Simulation summary

Calculations on a B(Be) center in bromellite (beryllia) (lowest-energy structure taken separately for each charge) with DFT-HSE06 (remark: not checked against measurements) yield a change in charged-state formation energy at E_F = VBM, q = -3, hydrostatic ΔV/V = -1.5% of 418 meV, a change in charged-state formation energy at E_F = VBM, q = -3, hydrostatic ΔV/V = +1.5% of -429 meV, a ΔE_form (-2% biaxial strain, (001) plane, q = -3, E_F at VBM) of 776 meV, a ΔE_form (+2% biaxial strain, (001) plane, q = -3, E_F at VBM) of -1242 meV, an E_form(ε = -1%) − E_form(ε = 0), uniaxial σ ∥ [100], q = -3, E_F = E_V, lowest-energy orientation of 37 meV and an E_form(ε = +1%) − E_form(ε = 0), uniaxial σ ∥ [100], q = -3, E_F = E_V, lowest-energy orientation of -320 meV.
Calculations on a Li(Al) center in α-aluminium oxide [#167] (lowest-energy structure taken separately for each charge) with DFT-HSE06 (remark: not checked against measurements) yield a change in charged-state formation energy at E_F = VBM, q = -2, hydrostatic ΔV/V = -1.5% of 103 meV, a change in charged-state formation energy at E_F = VBM, q = -2, hydrostatic ΔV/V = +1.5% of -111 meV, a ΔE_form (-2% biaxial strain, (001) plane, q = -2, E_F at VBM) of 72 meV, a ΔE_form (+2% biaxial strain, (001) plane, q = -2, E_F at VBM) of -567 meV, an E_form(ε = -1%) − E_form(ε = 0), uniaxial σ ∥ [100], q = -2, E_F = E_V, lowest-energy orientation of 13 meV and an E_form(ε = +1%) − E_form(ε = 0), uniaxial σ ∥ [100], q = -2, E_F = E_V, lowest-energy orientation of -100 meV.
Calculations on a Pd(Rh) center in fcc metallic rhodium with DFT-PBEsol (remark: this method missed its lab check) yield a formation energy change ΔE_form for a -1.5% hydrostatic change in cell volume of 28 meV, a formation energy change ΔE_form for a +1.5% hydrostatic change in cell volume of -28 meV, a change in defect formation energy at -2% biaxial strain in the (111) plane of 47 meV, a change in defect formation energy at +2% biaxial strain in the (111) plane of -62 meV, a formation energy relative to the unstrained crystal at -1% strain under [100] uniaxial stress of 6 meV and a formation energy relative to the unstrained crystal at +1% strain under [100] uniaxial stress of -8 meV.
Calculations on an As(O) center in monoclinic zirconium oxide (lowest-energy structure taken separately for each charge) with DFT-HSE06 (remark: not checked against measurements) yield a change in charged-state formation energy at E_F = VBM, q = -1, hydrostatic ΔV/V = -1.5% of 124 meV, a change in charged-state formation energy at E_F = VBM, q = -1, hydrostatic ΔV/V = +1.5% of -131 meV, a ΔE_form (-2% biaxial strain, (001) plane, q = -1, E_F at VBM) of 860 meV, a ΔE_form (+2% biaxial strain, (001) plane, q = -1, E_F at VBM) of -759 meV, a formation energy change ΔE_form at the VBM for defect charge -1 (uniaxial stress ∥ [100], -1% strain) of 46 meV and a formation energy change ΔE_form at the VBM for defect charge -1 (uniaxial stress ∥ [100], +1% strain) of -62 meV.
Calculations on a Sn(Ti) center in α-titanium with DFT-PBEsol (remark: this method missed its lab check) yield a formation energy change ΔE_form for a -1.5% hydrostatic change in cell volume of 42 meV, a formation energy change ΔE_form for a +1.5% hydrostatic change in cell volume of -39 meV, a change in defect formation energy at -2% biaxial strain in the (001) plane of 24 meV, a change in defect formation energy at +2% biaxial strain in the (001) plane of 8 meV, a formation energy relative to the unstrained crystal at -1% strain under [100] uniaxial stress of 0 meV and a formation energy relative to the unstrained crystal at +1% strain under [100] uniaxial stress of 0 meV.
Calculations on W on Sn's site in rutile SnO2 [P42/mnm] (in its lowest form at each charge) with DFT-HSE06 (remark: the supercell may bias an open shell's anisotropy; not checked against measurements) yield a change in charged-state formation energy at E_F = VBM, q = +1, hydrostatic ΔV/V = -1.5% of -75 meV, a change in charged-state formation energy at E_F = VBM, q = +1, hydrostatic ΔV/V = +1.5% of 73 meV, a ΔE_form (-2% biaxial strain, (001) plane, q = +1, E_F at VBM) of -198 meV, a ΔE_form (+2% biaxial strain, (001) plane, q = +1, E_F at VBM) of 173 meV, a formation energy change ΔE_form at the VBM for defect charge +1 (uniaxial stress ∥ [100], -1% strain) of -21 meV and a formation energy change ΔE_form at the VBM for defect charge +1 (uniaxial stress ∥ [100], +1% strain) of 18 meV.
Calculations on a Ca(i) center in c-elemental silicon (lowest-energy structure taken separately for each charge) with DFT-HSE06 yield a change in charged-state formation energy at E_F = VBM, q = +2, hydrostatic ΔV/V = -1.5% of 224 meV, a change in charged-state formation energy at E_F = VBM, q = +2, hydrostatic ΔV/V = +1.5% of -216 meV, a change in defect formation energy at -2% biaxial strain in the (001) plane, most favorable orientation, charge state +2, Fermi level at the VBM of 573 meV, a change in defect formation energy at +2% biaxial strain in the (001) plane, most favorable orientation, charge state +2, Fermi level at the VBM of -19 meV, an E_form(ε = -1%) − E_form(ε = 0), uniaxial σ ∥ [110], q = +2, E_F = E_V, lowest-energy orientation of 234 meV and an E_form(ε = +1%) − E_form(ε = 0), uniaxial σ ∥ [110], q = +2, E_F = E_V, lowest-energy orientation of -7 meV.
With DFT-HSE06, we obtain for the (V(In)–N(P)) defect complex in zinc-blende indium(III) phosphide [#216] (lowest-energy structure taken separately for each charge) a change in charged-state formation energy at E_F = VBM, q = -3, hydrostatic ΔV/V = -1.5% of -225 meV, a change in charged-state formation energy at E_F = VBM, q = -3, hydrostatic ΔV/V = +1.5% of 195 meV, a change in defect formation energy at -2% biaxial strain in the (001) plane, most favorable orientation, charge state -3, Fermi level at the VBM of -533 meV, a change in defect formation energy at +2% biaxial strain in the (001) plane, most favorable orientation, charge state -3, Fermi level at the VBM of -168 meV, an E_form(ε = -1%) − E_form(ε = 0), uniaxial σ ∥ [110], q = -3, E_F = E_V, lowest-energy orientation of -243 meV and an E_form(ε = +1%) − E_form(ε = 0), uniaxial σ ∥ [110], q = -3, E_F = E_V, lowest-energy orientation of -58 meV.
Calculations on a vacancy of O next to interstitial H in cubic Sc2O3 [Ia-3] (in its lowest form at each charge) with DFT-HSE06 (remark: not checked against measurements) yield a change in charged-state formation energy at E_F = VBM, q = -1, hydrostatic ΔV/V = -1.5% of 45 meV, a change in charged-state formation energy at E_F = VBM, q = -1, hydrostatic ΔV/V = +1.5% of -50 meV, a change in defect formation energy at -2% biaxial strain in the (001) plane, most favorable orientation, charge state -1, Fermi level at the VBM of -47 meV, a change in defect formation energy at +2% biaxial strain in the (001) plane, most favorable orientation, charge state -1, Fermi level at the VBM of -215 meV, an E_form(ε = -1%) − E_form(ε = 0), uniaxial σ ∥ [110], q = -1, E_F = E_V, lowest-energy orientation of -13 meV and an E_form(ε = +1%) − E_form(ε = 0), uniaxial σ ∥ [110], q = -1, E_F = E_V, lowest-energy orientation of -54 meV.
With DFT-HSE06, we obtain for Mg on Zn's site in InGaZnO4 [P2/m] (with its cations ordered, in its lowest form at each charge) (remark: not checked against measurements) a formation energy relative to the unstrained crystal at -1.5% hydrostatic volume strain, defect charge 0 of -13 meV, a formation energy relative to the unstrained crystal at +1.5% hydrostatic volume strain, defect charge 0 of 12 meV, a change in defect formation energy at -2% biaxial strain in the (001) plane for charge state 0 of 28 meV, a change in defect formation energy at +2% biaxial strain in the (001) plane for charge state 0 of -16 meV, a strain-induced shift in formation energy for charge state q = 0, uniaxial stress along [100], ε = -1% of 6 meV and a strain-induced shift in formation energy for charge state q = 0, uniaxial stress along [100], ε = +1% of -6 meV.
Calculations on Hf on Al's site in theta-CuAl2 [I4/mcm] with DFT-PBEsol (remark: not checked against measurements) yield a formation energy change ΔE_form for a -1.5% hydrostatic change in cell volume of 50 meV, a formation energy change ΔE_form for a +1.5% hydrostatic change in cell volume of -45 meV, a change in defect formation energy at -2% biaxial strain in the (001) plane of -2 meV, a change in defect formation energy at +2% biaxial strain in the (001) plane of -17 meV, a formation energy relative to the unstrained crystal at -1% strain under [100] uniaxial stress of -6 meV and a formation energy relative to the unstrained crystal at +1% strain under [100] uniaxial stress of -1 meV.
Calculations on As on O's site in beta-Ga2O3 [C2/m] (in its lowest form at each charge) with DFT-HSE06 (remark: not checked against measurements) yield a change in charged-state formation energy at E_F = VBM, q = +1, hydrostatic ΔV/V = -1.5% of 303 meV, a change in charged-state formation energy at E_F = VBM, q = +1, hydrostatic ΔV/V = +1.5% of -304 meV, a ΔE_form (-2% biaxial strain, (001) plane, q = +1, E_F at VBM) of 821 meV, a ΔE_form (+2% biaxial strain, (001) plane, q = +1, E_F at VBM) of -786 meV, a formation energy change ΔE_form at the VBM for defect charge +1 (uniaxial stress ∥ [100], -1% strain) of 126 meV and a formation energy change ΔE_form at the VBM for defect charge +1 (uniaxial stress ∥ [100], +1% strain) of -125 meV.
Calculations on a Zr(Hf) center in polar orthorhombic hafnium dioxide [#29] (lowest-energy structure taken separately for each charge) with DFT-HSE06 (remark: the supercell may bias an open shell's anisotropy; not checked against measurements) yield a change in charged-state formation energy at E_F = VBM, q = -1, hydrostatic ΔV/V = -1.5% of 73 meV, a change in charged-state formation energy at E_F = VBM, q = -1, hydrostatic ΔV/V = +1.5% of -63 meV, a ΔE_form (-2% biaxial strain, (001) plane, q = -1, E_F at VBM) of 93 meV, a ΔE_form (+2% biaxial strain, (001) plane, q = -1, E_F at VBM) of -96 meV, a formation energy change ΔE_form at the VBM for defect charge -1 (uniaxial stress ∥ [100], -1% strain) of -14 meV and a formation energy change ΔE_form at the VBM for defect charge -1 (uniaxial stress ∥ [100], +1% strain) of 14 meV.
Calculations on a Si(B) center in c-boron nitride (lowest-energy structure taken separately for each charge) with DFT-HSE06 (remark: not checked against measurements) yield a change in charged-state formation energy at E_F = VBM, q = +1, hydrostatic ΔV/V = -1.5% of 260 meV, a change in charged-state formation energy at E_F = VBM, q = +1, hydrostatic ΔV/V = +1.5% of -252 meV, a change in defect formation energy at -2% biaxial strain in the (001) plane, most favorable orientation, charge state +1, Fermi level at the VBM of 648 meV, a change in defect formation energy at +2% biaxial strain in the (001) plane, most favorable orientation, charge state +1, Fermi level at the VBM of -340 meV, an E_form(ε = -1%) − E_form(ε = 0), uniaxial σ ∥ [110], q = +1, E_F = E_V, lowest-energy orientation of 189 meV and an E_form(ε = +1%) − E_form(ε = 0), uniaxial σ ∥ [110], q = +1, E_F = E_V, lowest-energy orientation of -86 meV.
With DFT-HSE06, we obtain for the (H(i)–As(Ga)) defect complex in zinc-blende gallium(III) arsenide [#216] (lowest-energy structure taken separately for each charge) a change in charged-state formation energy at E_F = VBM, q = +1, hydrostatic ΔV/V = -1.5% of 80 meV, a change in charged-state formation energy at E_F = VBM, q = +1, hydrostatic ΔV/V = +1.5% of -78 meV, a change in defect formation energy at -2% biaxial strain in the (001) plane, most favorable orientation, charge state +1, Fermi level at the VBM of 194 meV, a change in defect formation energy at +2% biaxial strain in the (001) plane, most favorable orientation, charge state +1, Fermi level at the VBM of 9 meV, an E_form(ε = -1%) − E_form(ε = 0), uniaxial σ ∥ [110], q = +1, E_F = E_V, lowest-energy orientation of 63 meV and an E_form(ε = +1%) − E_form(ε = 0), uniaxial σ ∥ [110], q = +1, E_F = E_V, lowest-energy orientation of -23 meV.
Calculations on the (V(N)–V(Ga)) defect complex in wurtzite gallium(III) nitride (lowest-energy structure taken separately for each charge) with DFT-HSE06 (remark: not checked against measurements) yield a change in charged-state formation energy at E_F = VBM, q = -2, hydrostatic ΔV/V = -1.5% of -47 meV, a change in charged-state formation energy at E_F = VBM, q = -2, hydrostatic ΔV/V = +1.5% of 16 meV, a ΔE_form (-2% biaxial strain, (001) plane, q = -2, E_F at VBM) of -368 meV, a ΔE_form (+2% biaxial strain, (001) plane, q = -2, E_F at VBM) of -174 meV, an E_form(ε = -1%) − E_form(ε = 0), uniaxial σ ∥ [100], q = -2, E_F = E_V, lowest-energy orientation of -124 meV and an E_form(ε = +1%) − E_form(ε = 0), uniaxial σ ∥ [100], q = -2, E_F = E_V, lowest-energy orientation of -44 meV.
Calculations on the (Mg(Hf)–F(O)) defect complex in HfZrO4 (hafnium zirconate) [#7] (ordered alloy, ground-state structure in each charge state) with DFT-HSE06 (remark: not checked against measurements) yield a change in charged-state formation energy at E_F = VBM, q = -1, hydrostatic ΔV/V = -1.5% of 13 meV, a change in charged-state formation energy at E_F = VBM, q = -1, hydrostatic ΔV/V = +1.5% of -20 meV, a ΔE_form (-2% biaxial strain, (001) plane, q = -1, E_F at VBM) of -82 meV, a ΔE_form (+2% biaxial strain, (001) plane, q = -1, E_F at VBM) of 1 meV, a formation energy change ΔE_form at the VBM for defect charge -1 (uniaxial stress ∥ [100], -1% strain) of -24 meV and a formation energy change ΔE_form at the VBM for defect charge -1 (uniaxial stress ∥ [100], +1% strain) of 15 meV.
With DFT-PBEsol, we obtain for a V(Ti) center in rock-salt titanium monocarbide [#225] (remark: not checked against measurements) a formation energy change ΔE_form for a -1.5% hydrostatic change in cell volume of -30 meV, a formation energy change ΔE_form for a +1.5% hydrostatic change in cell volume of 18 meV, a change in defect formation energy at -2% biaxial strain in the (001) plane of -152 meV, a change in defect formation energy at +2% biaxial strain in the (001) plane of -32 meV, a formation energy relative to the unstrained crystal at -1% strain under [100] uniaxial stress of -23 meV and a formation energy relative to the unstrained crystal at +1% strain under [100] uniaxial stress of -2 meV.
Calculations on an Ag(Si) center in beta-trisilicon tetranitride (lowest-energy structure taken separately for each charge) with DFT-HSE06 (remark: the supercell may bias an open shell's anisotropy; not checked against measurements) yield a change in charged-state formation energy at E_F = VBM, q = -2, hydrostatic ΔV/V = -1.5% of 347 meV, a change in charged-state formation energy at E_F = VBM, q = -2, hydrostatic ΔV/V = +1.5% of -349 meV, a ΔE_form (-2% biaxial strain, (001) plane, q = -2, E_F at VBM) of 574 meV, a ΔE_form (+2% biaxial strain, (001) plane, q = -2, E_F at VBM) of -681 meV, an E_form(ε = -1%) − E_form(ε = 0), uniaxial σ ∥ [100], q = -2, E_F = E_V, lowest-energy orientation of -7 meV and an E_form(ε = +1%) − E_form(ε = 0), uniaxial σ ∥ [100], q = -2, E_F = E_V, lowest-energy orientation of -163 meV.
With DFT-HSE06, we obtain for the (O(i)–H(i)) defect complex in hexagonal lanthanum(III) oxide [#164] (lowest-energy structure taken separately for each charge) (remark: the same atoms are lower as another defect; the pair may not be bound; the supercell may bias an open shell's anisotropy; not checked against measurements) a change in charged-state formation energy at E_F = VBM, q = +2, hydrostatic ΔV/V = -1.5% of 262 meV, a change in charged-state formation energy at E_F = VBM, q = +2, hydrostatic ΔV/V = +1.5% of -256 meV, a ΔE_form (-2% biaxial strain, (001) plane, q = +2, E_F at VBM) of 414 meV, a ΔE_form (+2% biaxial strain, (001) plane, q = +2, E_F at VBM) of -226 meV, an E_form(ε = -1%) − E_form(ε = 0), uniaxial σ ∥ [100], q = +2, E_F = E_V, lowest-energy orientation of 76 meV and an E_form(ε = +1%) − E_form(ε = 0), uniaxial σ ∥ [100], q = +2, E_F = E_V, lowest-energy orientation of -14 meV.
With DFT-HSE06, we obtain for the (V(Ga)–O(P)) defect complex in zinc-blende gallium(III) phosphide [#216] (lowest-energy structure taken separately for each charge) (remark: not checked against measurements) a change in charged-state formation energy at E_F = VBM, q = -2, hydrostatic ΔV/V = -1.5% of -214 meV, a change in charged-state formation energy at E_F = VBM, q = -2, hydrostatic ΔV/V = +1.5% of 189 meV, a change in defect formation energy at -2% biaxial strain in the (001) plane, most favorable orientation, charge state -2, Fermi level at the VBM of -531 meV, a change in defect formation energy at +2% biaxial strain in the (001) plane, most favorable orientation, charge state -2, Fermi level at the VBM of -24 meV, an E_form(ε = -1%) − E_form(ε = 0), uniaxial σ ∥ [110], q = -2, E_F = E_V, lowest-energy orientation of -229 meV and an E_form(ε = +1%) − E_form(ε = 0), uniaxial σ ∥ [110], q = -2, E_F = E_V, lowest-energy orientation of -27 meV.
With DFT-PBEsol, we obtain for a Ru(Ta) center in WC-type tantalum mononitride (remark: not checked against measurements) a formation energy change ΔE_form for a -1.5% hydrostatic change in cell volume of -24 meV, a formation energy change ΔE_form for a +1.5% hydrostatic change in cell volume of 18 meV, a change in defect formation energy at -2% biaxial strain in the (001) plane of 48 meV, a change in defect formation energy at +2% biaxial strain in the (001) plane of -139 meV, a formation enthalpy change with uniaxial loading along [100] to -1% strain, for the preferred defect orientation of -29 meV and a formation enthalpy change with uniaxial loading along [100] to +1% strain, for the preferred defect orientation of -40 meV.
Calculations on the (H(i)–V(N)) defect complex in 2H-aluminium nitride (lowest-energy structure taken separately for each charge) with DFT-HSE06 (remark: not checked against measurements) yield a formation energy relative to the unstrained crystal at -1.5% hydrostatic volume strain, defect charge 0 of 28 meV, a formation energy relative to the unstrained crystal at +1.5% hydrostatic volume strain, defect charge 0 of -36 meV, a change in defect formation energy at -2% biaxial strain in the (001) plane for charge state 0 of -10 meV, a change in defect formation energy at +2% biaxial strain in the (001) plane for charge state 0 of -82 meV, a formation enthalpy change of the defect in charge state 0 with uniaxial loading along [100] to -1% strain, preferred orientation of -3 meV and a formation enthalpy change of the defect in charge state 0 with uniaxial loading along [100] to +1% strain, preferred orientation of -16 meV.
With DFT-PBEsol, we obtain for Pd on Al's site in L12 Al3Sc [Pm-3m] (remark: not checked against measurements) a formation energy change ΔE_form for a -1.5% hydrostatic change in cell volume of -14 meV, a formation energy change ΔE_form for a +1.5% hydrostatic change in cell volume of 14 meV, a change in defect formation energy at -2% biaxial strain in the (001) plane, most favorable orientation of -60 meV, a change in defect formation energy at +2% biaxial strain in the (001) plane, most favorable orientation of -22 meV, a formation enthalpy change with uniaxial loading along [100] to -1% strain, for the preferred defect orientation of -28 meV and a formation enthalpy change with uniaxial loading along [100] to +1% strain, for the preferred defect orientation of -5 meV.